DFT results

[r2SCAN] SrGa2Si2 (I4/mmm): Drude plasma frequency = 6.43 eV, Fermi-surface rms average of vF = 10.4 ×10⁵ m/s, ρ0λ product = 13.3 ×10⁻¹⁶ Ω m², smallest principal plasma frequency = 2.46 eV, max. plasma freq. = 7.68 eV, product of resistivity and electron mean free path along the most favourable axis = 9.53 ×10⁻¹⁶ Ω m²
[r2SCAN+rVV10] LaSc5Sb6 (C2/m): Drude plasma frequency = 2.41 eV, Fermi-surface rms average of vF = 6.50 ×10⁵ m/s, ρ0λ product = 56.0 ×10⁻¹⁶ Ω m², smallest principal plasma frequency = 2.35 eV, max. plasma freq. = 2.46 eV, product of resistivity and electron mean free path along the most favourable axis = 53.7 ×10⁻¹⁶ Ω m²
[r2SCAN] C2 Ga1 S1 V4 (P-6m2): Drude plasma frequency = 3.73 eV, Fermi-surface rms average of vF = 2.97 ×10⁵ m/s, ρ0λ product = 12.1 ×10⁻¹⁶ Ω m², smallest principal plasma frequency = 1.78 eV, max. plasma freq. = 4.40 eV, product of resistivity and electron mean free path along the most favourable axis = 8.97 ×10⁻¹⁶ Ω m²
[r2SCAN] Ga5 Nb2 (P4/mbm): Drude plasma frequency = 3.14 eV, Fermi-surface rms average of vF = 4.22 ×10⁵ m/s, ρ0λ product = 22.1 ×10⁻¹⁶ Ω m², smallest principal plasma frequency = 2.97 eV, max. plasma freq. = 3.46 eV, product of resistivity and electron mean free path along the most favourable axis = 20.5 ×10⁻¹⁶ Ω m²
[r2SCAN] C12 Fe8 La21 Sb7 (Fm-3m): Drude plasma frequency = 0.70 eV, Fermi-surface rms average of vF = 1.04 ×10⁵ m/s, ρ0λ product = 117 ×10⁻¹⁶ Ω m²
[r2SCAN] Ag1 Ga2 In1 Sc4 (R-3m): Drude plasma frequency = 2.68 eV, Fermi-surface rms average of vF = 2.73 ×10⁵ m/s, ρ0λ product = 21.1 ×10⁻¹⁶ Ω m², smallest principal plasma frequency = 2.52 eV, max. plasma freq. = 2.75 eV, product of resistivity and electron mean free path along the most favourable axis = 20.2 ×10⁻¹⁶ Ω m²
[r2SCAN] Au2 In1 Sn2 (P2₁/m): Drude plasma frequency = 5.93 eV, Fermi-surface rms average of vF = 9.01 ×10⁵ m/s, ρ0λ product = 13.4 ×10⁻¹⁶ Ω m², smallest principal plasma frequency = 5.11 eV, max. plasma freq. = 6.33 eV, product of resistivity and electron mean free path along the most favourable axis = 12.0 ×10⁻¹⁶ Ω m²
[r2SCAN] ZrTi2Ni3PdAs4 (Pm): Drude plasma frequency = 0.86 eV, Fermi-surface rms average of vF = 1.63 ×10⁵ m/s, ρ0λ product = 118 ×10⁻¹⁶ Ω m², smallest principal plasma frequency = 0.65 eV, max. plasma freq. = 0.98 eV, product of resistivity and electron mean free path along the most favourable axis = 88.8 ×10⁻¹⁶ Ω m²
[r2SCAN] Ba1 Ru1 Si1 (P4/nmm): Drude plasma frequency = 1.74 eV, Fermi-surface rms average of vF = 2.66 ×10⁵ m/s, ρ0λ product = 45.7 ×10⁻¹⁶ Ω m², smallest principal plasma frequency = 1.34 eV, max. plasma freq. = 1.92 eV, product of resistivity and electron mean free path along the most favourable axis = 39.3 ×10⁻¹⁶ Ω m²
[r2SCAN+rVV10] La4 Ru1 Se3 (P2/c): Drude plasma frequency = 1.42 eV, Fermi-surface rms average of vF = 2.00 ×10⁵ m/s, ρ0λ product = 52.2 ×10⁻¹⁶ Ω m², smallest principal plasma frequency = 1.18 eV, max. plasma freq. = 1.58 eV, product of resistivity and electron mean free path along the most favourable axis = 44.4 ×10⁻¹⁶ Ω m²
[r2SCAN] Ag3 In2 Sn1 (Cmcm): Drude plasma frequency = 6.48 eV, Fermi-surface rms average of vF = 10.1 ×10⁵ m/s, ρ0λ product = 12.7 ×10⁻¹⁶ Ω m², smallest principal plasma frequency = 6.05 eV, max. plasma freq. = 6.77 eV, product of resistivity and electron mean free path along the most favourable axis = 11.8 ×10⁻¹⁶ Ω m²
[r2SCAN] Ni2 Ru1 Sc5 (I4/mcm): Drude plasma frequency = 1.94 eV, Fermi-surface rms average of vF = 1.80 ×10⁵ m/s, ρ0λ product = 26.9 ×10⁻¹⁶ Ω m², smallest principal plasma frequency = 1.77 eV, max. plasma freq. = 2.02 eV, product of resistivity and electron mean free path along the most favourable axis = 25.9 ×10⁻¹⁶ Ω m²
[r2SCAN] Cu5Zn4 (I4/mmm): Drude plasma frequency = 9.28 eV, Fermi-surface rms average of vF = 12.5 ×10⁵ m/s, ρ0λ product = 7.28 ×10⁻¹⁶ Ω m², smallest principal plasma frequency = 9.22 eV, max. plasma freq. = 9.32 eV, product of resistivity and electron mean free path along the most favourable axis = 7.28 ×10⁻¹⁶ Ω m²
[r2SCAN] Al2 Cu1 (I4₁/amd): Drude plasma frequency = 7.32 eV, Fermi-surface rms average of vF = 9.94 ×10⁵ m/s, ρ0λ product = 9.74 ×10⁻¹⁶ Ω m², smallest principal plasma frequency = 5.44 eV, max. plasma freq. = 8.09 eV, product of resistivity and electron mean free path along the most favourable axis = 8.19 ×10⁻¹⁶ Ω m²
[r2SCAN+rVV10] As1 Ir2 La6 Se3 (C2/m): Drude plasma frequency = 1.87 eV, Fermi-surface rms average of vF = 3.07 ×10⁵ m/s, ρ0λ product = 45.2 ×10⁻¹⁶ Ω m², smallest principal plasma frequency = 1.28 eV, max. plasma freq. = 2.26 eV, product of resistivity and electron mean free path along the most favourable axis = 33.0 ×10⁻¹⁶ Ω m²
[r2SCAN] As1 Cr5 (C2/m): Drude plasma frequency = 3.70 eV, Fermi-surface rms average of vF = 4.89 ×10⁵ m/s, ρ0λ product = 17.8 ×10⁻¹⁶ Ω m², smallest principal plasma frequency = 1.16 eV, max. plasma freq. = 5.47 eV, product of resistivity and electron mean free path along the most favourable axis = 8.19 ×10⁻¹⁶ Ω m²
[r2SCAN] Fe1 Mn6 N2 Zn1 (P4/mmm): Drude plasma frequency = 2.17 eV, Fermi-surface rms average of vF = 2.40 ×10⁵ m/s, ρ0λ product = 27.7 ×10⁻¹⁶ Ω m², smallest principal plasma frequency = 1.34 eV, max. plasma freq. = 2.49 eV, product of resistivity and electron mean free path along the most favourable axis = 22.4 ×10⁻¹⁶ Ω m²
[r2SCAN] Al2 Au1 Pd8 (Immm): Drude plasma frequency = 4.22 eV, Fermi-surface rms average of vF = 5.39 ×10⁵ m/s, ρ0λ product = 16.2 ×10⁻¹⁶ Ω m², smallest principal plasma frequency = 4.10 eV, max. plasma freq. = 4.33 eV, product of resistivity and electron mean free path along the most favourable axis = 15.3 ×10⁻¹⁶ Ω m²
[r2SCAN] C15 LaOs₂: Drude plasma frequency = 4.15 eV, Fermi-surface rms average of vF = 3.48 ×10⁵ m/s, ρ0λ product = 11.1 ×10⁻¹⁶ Ω m²
[r2SCAN] YRu2Ga2 (I4/mmm): Drude plasma frequency = 4.32 eV, Fermi-surface rms average of vF = 5.24 ×10⁵ m/s, ρ0λ product = 14.7 ×10⁻¹⁶ Ω m², smallest principal plasma frequency = 1.90 eV, max. plasma freq. = 5.11 eV, product of resistivity and electron mean free path along the most favourable axis = 10.5 ×10⁻¹⁶ Ω m²
[r2SCAN] Cu1 Ni4 Zn1 (Cmmm): Drude plasma frequency = 3.89 eV, Fermi-surface rms average of vF = 2.06 ×10⁵ m/s, ρ0λ product = 9.28 ×10⁻¹⁶ Ω m², smallest principal plasma frequency = 3.30 eV, max. plasma freq. = 4.18 eV, product of resistivity and electron mean free path along the most favourable axis = 7.92 ×10⁻¹⁶ Ω m²
[r2SCAN] Sn5 Sr3 Zn6 (Pmmn): Drude plasma frequency = 3.57 eV, Fermi-surface rms average of vF = 5.91 ×10⁵ m/s, ρ0λ product = 25.2 ×10⁻¹⁶ Ω m², smallest principal plasma frequency = 1.93 eV, max. plasma freq. = 4.29 eV, product of resistivity and electron mean free path along the most favourable axis = 18.0 ×10⁻¹⁶ Ω m²
[r2SCAN] Cu4 Hf1 Si4 Zr2 (Immm): Drude plasma frequency = 3.43 eV, Fermi-surface rms average of vF = 3.90 ×10⁵ m/s, ρ0λ product = 18.5 ×10⁻¹⁶ Ω m², smallest principal plasma frequency = 3.01 eV, max. plasma freq. = 4.00 eV, product of resistivity and electron mean free path along the most favourable axis = 13.7 ×10⁻¹⁶ Ω m²
[r2SCAN] Co1 Fe1 S8 Ti4 (P-1): Drude plasma frequency = 2.07 eV, Fermi-surface rms average of vF = 2.66 ×10⁵ m/s, ρ0λ product = 33.1 ×10⁻¹⁶ Ω m², smallest principal plasma frequency = 1.59 eV, max. plasma freq. = 2.37 eV, product of resistivity and electron mean free path along the most favourable axis = 25.9 ×10⁻¹⁶ Ω m²